DFT results

When a shorted capacitor of tetragonal (P4mm) PbZr0.5Ti0.5O3 (001) between SrO-ended SrIrO3(001) electrodes (17 cation planes thick, ending in (Zr,Ti)O2, ordered alloy, cubic perovskite SrIrO3 strained to fit the film, abrupt single-domain model) is calculated with r²SCAN+rVV10 (remark: not checked against measurements; sensitive to spin; a band edge is near the Fermi level in r2SCAN+rVV10, so carriers may spill into the film), the electric displacement field (D) at the film midplane is 63.2 μC/cm².

We ran r²SCAN+rVV10 on the short-circuited Al/PbTiO3/Al heterostructure (tetragonal P4mm film, all layers (001)-oriented) (17 cation planes thick, ending in TiO2, fcc Al strained to fit the film, abrupt single-domain model) (remark: not checked against measurements; sensitive to the k-mesh; carriers spilled into the film in r2SCAN+rVV10, so barriers and fields reflect a pinned band edge, not the interface) and found that its electric displacement field (D) at the film midplane is 84.7 μC/cm².

When a shorted SrRuO3(001)/PbTiO3(001)/SrRuO3(001) MFM stack (tetragonal P4mm ferroelectric, SrO electrode termination) (thickness 17 cation planes, terminated by TiO2, in-plane biaxial strain -2%, SrRuO3 in the cubic perovskite structure strained to match the ferroelectric, abrupt junctions, single-domain state) is calculated with r²SCAN+rVV10 (remark: not checked against measurements; sensitive to spin; carriers spilled into the film in r2SCAN+rVV10, so barriers and fields reflect a pinned band edge, not the interface), the electric displacement field (D) at the film midplane is 71.4 μC/cm².

We ran r²SCAN+rVV10 on a short-circuited Al(111)/wurtzite GaN(0001)/Al(111) capacitor (8 cation planes thick, fcc Al strained to fit the film, single domain) (remark: not checked against measurements; an electrode reconstructed; an interface reacted; sensitive to the k-mesh) and found that its electric displacement field (D) at the film midplane is 134.7 μC/cm².

When a shorted capacitor of wurtzite AlN (0001) between RhAl(110) electrodes (8 cation planes thick, CsCl-type RhAl strained to fit the film, abrupt single-domain model) is calculated with r²SCAN+rVV10 (remark: not checked against measurements; the electrode is strained by up to 6.4%; sensitive to the k-mesh), the electric displacement field (D) at the film midplane is 134.5 μC/cm².

When a shorted SrRuO3(001)/BaTiO3(001)/SrRuO3(001) MFM stack (tetragonal P4mm ferroelectric, SrO electrode termination) (thickness 17 cation planes, terminated by TiO2, in-plane biaxial strain -2.2%, SrRuO3 in the cubic perovskite structure strained to match the ferroelectric, abrupt junctions, single-domain state) is calculated with r²SCAN+rVV10 (remark: not checked against measurements; sensitive to spin; a band edge is near the Fermi level in r2SCAN+rVV10, so carriers may spill into the film), the electric displacement field (D) at the film midplane is 34.5 μC/cm².

We ran r²SCAN+rVV10 on the short-circuited Au/BaTiO3/Au heterostructure (tetragonal P4mm film, all layers (001)-oriented) (16 cation planes thick, ending in TiO2 below and BaO above, fcc Au strained to fit the film, abrupt single-domain model, polarized toward the top interface) (remark: not checked against measurements; sensitive to the k-mesh; a band edge is near the Fermi level in r2SCAN+rVV10, so carriers may spill into the film) and found that its electric displacement field (D) at the film midplane is 35.6 μC/cm².

When a RuO2(110)/BaTiO3(001)/RuO2(110) capacitor (P4mm film, O-terminated electrodes) under short-circuit conditions (11 cation planes thick, ending in BaO, rutile RuO2 strained to fit the film, single domain) is calculated with r²SCAN+rVV10 (remark: not checked against measurements; an interface reacted; sensitive to spin), the electric displacement field (D) at the film midplane is 23.7 μC/cm².